monoclinic HfO2 in P21/c, Ti on Hf's site next to a vacancy of Hf; DFT-HSE06 (remark: the host may rearrange around Ti_Hf–v_Hf(0); Ti_Hf–v_Hf can rearrange into a lower defect; the host may rearrange around v_Hf(0)); E_bind (neutral defects, energy cost of separating the pair): 0.43 eV